Simulation summary

Compound  Space group  System  Theory  Remark  Result
amorphous In-Ga-Zn oxide (In:Ga:Zn = 4:2:3)  -  Ga atom (bonded to 4 O; 3.65 Å from the defect) at an O vacancy (charge 0; the missing O was bonded to 3 In; nearest metals In at 1.5 Å, In at 2.1 Å, In at 2.5 Å, Zn at 2.8 Å and Zn at 3.3 Å)  DFT (r2SCAN)  such values missed their lab check; a learned potential made the glass  ⁷¹Ga quadrupole coupling C_Q (eQV_zz/h) 16.4 MHz; electric-field-gradient (EFG) asymmetry η 0.89
MeOH adsorbed on bare β-Ga2O3(010)  -  adsorbed without dissociation, 0.73/nm²  r2SCAN+rVV10  the surface is metastable, as it has a lower form  adsorption energy, defined as E(adsorbate/surface) − E(surface) − E(free adsorbate) -1.91 eV
gaseous VO2(OH)⁻  -  doublet, anion of: hydroxodioxovanadium  ωB97X-D3(BJ)  -  smallest vanadium–oxygen internuclear separation (central atom to ligand) 1.637 angstrom; maximum centre-to-ligand V–O distance 1.875 angstrom; minimum O-V-O angle 119 degrees; ∠(O–V–O)_max 121 degrees
underdense amorphous InGaZnO4 of density 5.53 g/cm³  -  O atom (neighbours Ga at 1.83 Å (which has 4 O), Zn at 1.93 Å (4 O), Zn at 1.95 Å (4 O); H at 2.14 Å; 2.14 Å from the defect) at interstitial H (charge 0; as H on metal; nearest metals Zn at 1.8 Å, In at 2.4 Å, Zn at 2.5 Å, In at 2.9 Å and Ga at 3.2 Å)  LAK on r2SCAN geometries  a learned potential made the glass; this form is never the stable one in HSE06  oxygen-17 isotropic hyperfine coupling (HFC) -88.0 MHz; ¹⁷O hyperfine coupling A_xx (smallest-magnitude principal value) -56.0 MHz; ¹⁷O hyperfine coupling A_yy (intermediate-magnitude principal value) -56.0 MHz; principal value of A(¹⁷O) with the largest magnitude -154 MHz
bare α-Al2O3(0001)  -  C atom (bonded to 3 H and C; one of 2 alike) of intact adsorbed AlMe2(OiPr), coverage 0.73 per nm²  r2SCAN on r2SCAN+rVV10 geometries  at best metastable, as a reacted form is lower  Q_Bader of C (ground state) -0.02 e; QTAIM charge of C in the presence of the core hole, including the hole's charge -1.11 e; increase in the adsorbate's Bader electron population with the core hole (an overestimate of the charge transfer) 0.09; peak-to-peak variation of the initial-state carbon 1s shift among like atoms 0.23 eV
CH2CNCH2(ads) → CH2N(ads) + CH2C(ads) on Al-terminated theta-CuAl2(001)  -  -  harmonic transition-state theory on optB88-vdW//rev-vdW-DF2  the same calculation in rev-vdW-DF2 missed its lab check on barriers; the barrier may be too low, as DFT didn't follow the whole path  log10 k_b (s⁻¹ per site, unit coverages) at 300 °C 2.9
gas-phase reaction SiBr3Cl → SiBr2Cl + Br  -  -  a collision-limit estimate on CCSD(T)//PBE0-D3(BJ) with Lindemann falloff  not checked against measurements  decadic logarithm of the maximum rate coefficient in s⁻¹ at 300 °C in 100 Pa of N2 -17.5
zinc-blende SiGe  -  defect pair of a Si-site vacancy and C at the Si position, an ordered alloy, charge +1, spin 1/2, about Cs symmetry, nucleus: Ge with 3 Si at 2.40 to 2.43 Å, 4.16 Å from the atom with the most spin  DD-PBE0 on HSE06 geometries  sensitive to the k-mesh; the isotropic part lacks core polarization  isotropic ⁷³Ge hyperfine constant -64.2 MHz; uniaxial part (A∥ − A_iso)/2 of the Ge-73 hyperfine tensor -7.71 MHz
thermal atomic layer deposition of RhSi from RhF6, SiH4 and H2, in that order, on the silicon-terminated RhSi(011) surface (MnP structure, b < a < c)  -  doses: 10 Pa for 2 s then 100 Pa for 10 s then 100 Pa for 10 s, with 5 s purges  a mean-field microkinetic model on optB88-vdW//rev-vdW-DF2 (worse than guessing on published processes)  this model missed its lab check; some by-products' volatility is assumed; saturation is unsure, as dense layers rebuild the surface; a dose's limit may be the assumed depth at some temperatures  ALD window start temperature (temperature scan 50 to 400 °C) 50 °C; T_max of the ALD window (temperature scan from 50 to 400 °C) 400 °C
hydroxylated monoclinic HfO2(-111) surface (2.3 terminal OH/nm², 2.3 bridging OH/nm²)  -  N atom (in C8H20HfN2; bonded to 2 C and Hf, and to Hf of the surface) of the adsorbed product of the step O-H* + O-Hf(NEt2)3* → (O)2Hf(NEt2)2* + HNEt2 (earlier: Hf(NEt2)4 binds at O-H and loses NEt2 as HNEt2), adsorption density 0.76 nm⁻²  r2SCAN ΔSCF on r2SCAN+rVV10 geometries  its lab check passed, but had no case like this; the product may have lower forms  N 1s XPS peak position on a binding-energy scale zeroed at the adsorbate-free surface's vacuum level and calibrated with one measured line 402.68 eV
α-quartz SiO2  P3221  Au on Si's site, charge -1, atom: Si with 4 O at 1.60 to 1.63 Å, 3.1 Å from the defect  PBEsol ΔSCF on r2SCAN geometries  such values missed their lab check; the frozen core may make Si's shifts 10 to 20% too large  Si 2p core-level shift relative to the perfect crystal -1.43 eV
MgIn  P4/mmm  averaged over orientations, single crystal with fully diffuse surfaces  RPBE + a Boltzmann size-effect model  not checked against measurements; its bulk resistivity comes from a calculation that missed its lab check  resistivity at 295 K for a film thickness of 5 nm 14.1 micro-ohm cm; resistivity at 295 K for a film thickness of 10 nm 10.2 micro-ohm cm; resistivity at 295 K for a film thickness of 20 nm 8.14 micro-ohm cm; resistivity at 295 K for a film thickness of 50 nm 6.89 micro-ohm cm
rutile (titanium dioxide)  -  Cu at the Ti position, charge +2, spin 5/2, about C1 symmetry, nucleus: Cu with 6 O at 1.95 to 1.97 Å, part of the defect and with the most spin  r2SCAN on HSE06 geometries  not checked against measurements; a lower, rearranged state exists  copper-63 quadrupolar coupling constant 7.85 MHz
near-interfacial O_i defect in an a-Al2O3/a-InGaZn4O7 stack  -  z = 5.4 Å into a-Al2O3 (z = 0 at interface 2), nearest bonded atoms 1 O at q = +2 and 4 Al at q = -2, ε_F = ε_VBM of a-InGaZn4O7, μ set by molecular O2  HISS  one site in one model; not checked against measurements  E^f (q = +2) -1.82 eV; E^f (q = +1) -0.45 eV
gaseous MoS2⁺  -  doublet, cation of: molybdenum disulfide  ωB97X-D3(BJ)  -  net atomic charge of molybdenum in the Hirshfeld scheme 0.90 e; partial charge per S atom (Hirshfeld) 0.05 e; net Hirshfeld spin population at the Mo site 1.23; per-atom S Hirshfeld spin population -0.11
ligand substitution in water (HPO4²⁻ + [Sc(H2O)7]³⁺ ⇌ [Sc(HPO4)(H2O)5]⁺ + 2 H2O)  -  ligand, in any protonation state: phosphate  r2SCAN-D4/SMD//B3LYP-D4 with 12 explicit outer waters  the same calculation in ωB97M-V/SMD missed its lab check; the method's mean absolute error on like measurements is 1.9 log units  base-10 logarithm of the binding constant K at 25 °C 8.3
aqueous conversion of [Zn(C2H3N3)2(H2O)4]²⁺ (octahedral, singlet, ligand bound by 2 ring N, protonated at ring N ×2) to [Zn(C2H3N3)2(H2O)3]²⁺ (trigonal bipyramidal, singlet, ligand bound by 2 ring N, protonated at ring N ×2)  -  balanced by liquid water; ligand, in any protonation state: 1,2,4-triazole  ωB97M-V/SMD//B3LYP-D4 with no outer waters  not checked against measurements  ΔG°(25 °C) -1.5 kJ/mol
a (100) superlattice of rutile TiO2 and GeO2  -  1 and 3 cation planes in turn, stress-free, space group P2/m, the ideal rutile cell's axes  DFT-LDA  the same calculation in PBEsol on the r2SCAN+rVV10 structure missed its lab check  optical dielectric constant ε_opt (E ∥ a) 4.81; bb component of the electronic dielectric tensor 4.82; electronic (ion-clamped) permittivity along c 5.63
Si(001)-(2×1):Cl with a single P atom directly beneath the reaction site  -  reaction GeH4(g) + Cl* → H* + GeH3Cl(g) (exchange with a surface group; the two bonds swap partners) at a surface Si atom, in-plane supercell area 2.36 nm²  rev-vdW-DF2//r2SCAN+rVV10  not checked against measurements  adsorption energy prior to reaction, negative for binding -0.13 eV; net reaction energy including product desorption, from separated reactants to separated products 0.25 eV; reaction energy excluding product desorption (separated reactants to adsorbed products) 0.38 eV
fragmentation of adsorbed SiF3N(CH3)2 into N(CH3)2 and SiF3 adspecies on Si-terminated NiSi2(111)  -  -  r2SCAN+rVV10//rev-vdW-DF2  not checked against measurements  reaction energy with each species adsorbed separately -0.56 eV
Ta4N3  I4/mmm  Ni migration by the vacancy mechanism, an ordered alloy, on Ta's site, paired with a vacancy of Ta  RPBE on r2SCAN geometries  the same calculation in r2SCAN missed its lab check  Q at fixed vacancy concentration 3.68 eV
La3B2N4  Immm  r²SCAN geometry, a < b < c setting  r2SCAN + spin-orbit coupling + Boltzmann transport with a constant mean free path  the same calculation in r2SCAN missed its lab check; a component's sign depends on the scattering that is assumed; so anisotropic that a polycrystal's value can lie far from the mean  ordinary R_H (B ∥ a, B → 0, 295 K) -22.4 ×10⁻¹⁰ m³/C; normal Hall coefficient at 295 K (low field along b, negative for n-type conduction) 7.59 ×10⁻¹⁰ m³/C; ordinary part of the weak-field Hall coefficient at 295 K for H//c (R_H < 0 if electron-like) 3.99 ×10⁻¹⁰ m³/C; directional mean of the ordinary Hall coefficient for ω_cτ ≪ 1 at 295 K (R_H < 0 for electrons) -3.60 ×10⁻¹⁰ m³/C
(111) surface of silicon with every outermost atom terminated by a single hydrogen atom  -  etch step (*Si)3Si• + CHF3(g) → (*Si)3SiF + CHF2(g) (the dangling bond taking F from CHF3), A_cell = 1.15 nm²  RPBE//r2SCAN+rVV10  r2SCAN+rVV10 missed its lab check on barriers; semilocal DFT tends to lower or remove radicals' barriers  activation energy E_a with respect to the adsorbed reactant state 1.03 eV; ΔE‡ measured from the separated reactants 1.13 eV; reverse activation barrier with respect to the adsorbed final state 1.30 eV; overall barrier height (greatest energy of any state above any preceding one, desorption steps included) 1.13 eV
the gas-phase reaction Ru(PhEt)(chd) → Ru(chd) + PhEt  -  PhEt: ethylbenzene, chd: 1,3-cyclohexadiene  a collision-limit estimate on r2SCAN-D4//PBE0-D3(BJ)  not checked against measurements  log₁₀ of the upper-bound high-pressure-limit rate coefficient in s⁻¹ at 200 °C -14.5; log₁₀ of the upper-bound high-pressure-limit rate coefficient in s⁻¹ at 300 °C -8.5; log₁₀ of the upper-bound high-pressure-limit rate coefficient in s⁻¹ at 400 °C -4.3
gaseous [Zr(vinyl)4]2  -  -  PBE0-D3(BJ)  -  electric dipole moment 1.51 D; E_HOMO -6.50 eV; theoretical ε_LUMO − ε_HOMO 4.48 eV; zero-point vibrational energy 864.2 kJ/mol; standard absolute molar entropy, 298 K 763 J/(mol K); harmonic wavenumber of the strongest infrared band 382 1/cm
polar orthorhombic ZrO2 (space group 29) with cation-site Be at 3.12% and compensating O vacancies on 1.56% of the O sublattice  -  (111) film, +2% epitaxial strain, one Zr31BeO63 SQS supercell  r2SCAN+rVV10  not checked against measurements  mean static relative permittivity at constant strain 28.5; through-thickness static dielectric constant at fixed strain 30.0; tr(ε_∞)/3 4.94; ε_a at fixed strain (static, long axis) 21.8; constant-strain static dielectric constant, b-axis component 29.5; static dielectric constant parallel to the polarization axis c at constant strain 34.3
Ge(110):H  -  reaction AsH3(g) + H* → AsH2* + H2(g) (exchange with a surface group; the two bonds swap partners) at a surface Ge atom, in-plane supercell area 1.36 nm²  transition-state theory on RPBE//r2SCAN+rVV10  not checked against measurements  log10(rate/s⁻¹) per free site from the gas at 1 Torr, 300 °C -14.3; log10(rate/s⁻¹) per free site from the gas at 1 Torr, 400 °C -11.7; log10(rate/s⁻¹) per free site from the gas at 1 Torr, 500 °C -9.7
tetragonal YC2  I4/mmm  -  r2SCAN + spin-orbit coupling + Boltzmann transport  the same calculation in r2SCAN missed its lab check  a-axis electron mean free path at 295 K, ρλ/ρ_ph 6.94 nm; phonon-limited electron mean free path at 295 K along the c axis, calculated as ρλ divided by the phonon-limited resistivity 8.33 nm; current-weighted electron mean free path along the a axis at 295 K 7.56 nm; c-axis electron mean free path at 295 K (current-weighted average) 8.34 nm
Se-substituted GaN (P63mc, N-site dopant fraction 6.25%, dopant concentration 2.7×10²¹ cm⁻³)  -  non-SOC calculation, ordered array of neutral impurities, host at its undoped r2SCAN lattice constants  LAK on r2SCAN geometries  not checked against measurements; its carriers are neither clearly free nor bound  doping shift ΔE_v of the lowest-energy component of the split VB edge -0.359 eV; VBM spectral weight (lowest split component) 34 %; energy shift upon doping of the second-lowest component of the split valence band maximum 0.234 eV; VBM spectral weight (second split component from the bottom) 60 %
HfZrO4  Pc  Sb on Hf's site, polar orthorhombic phase, Hf and Zr in alternate (001) planes, charge -2, spin 1/2, about C1 symmetry, nucleus: O with 1 Hf at 2.01 Å and 2 Zr at 2.08 to 2.17 Å, 2.17 Å from the atom with the most spin  DD-PBE0 on HSE06 geometries  this charge is never the stable one; a lower, rearranged state exists  ¹⁷O Fermi contact term -1.23 MHz; axial component of the ¹⁷O hyperfine tensor, (A∥ − A_iso)/2 -4.98 MHz; ¹⁷O NQCC 0.53 MHz; net unpaired spin inside the atomic Voronoi polyhedron 0.067 electrons
short-circuited metal-ferroelectric-metal capacitor of P4mm PbTiO3(001) with RuO2-terminated SrRuO3(001) as the metal  -  17 cation planes thick, ending in PbO, cubic perovskite SrRuO3 strained to fit the film, abrupt single-domain model, with Ba in place of all the outermost cations at its top interface, polarized toward the top interface  r2SCAN+rVV10  not checked against measurements  relative change in out-of-plane lattice spacing from bulk to film center at the same in-plane lattice -4.0 %; mean out-of-plane polar shift between the cation and anion sublattices in the bulk 0.41 angstrom
the gas-phase dissociation SeO2Cl2⁺ → SeOCl2⁺ + O  -  -  ωB97M-V//ωB97X-D3(BJ)  not checked against measurements  0 K dissociation energy 1.43 eV